First-principles data

We ran r²SCAN-D4//ωB97X-D3(BJ) on gaseous MoCl5(py)⁻ (triplet, anion of: pentachloro(pyridine)molybdenum) (remark: the singlet is spin-contaminated, so the true gap is probably about twice this) and found that its ΔE_elec(singlet − triplet) is 0.38 eV.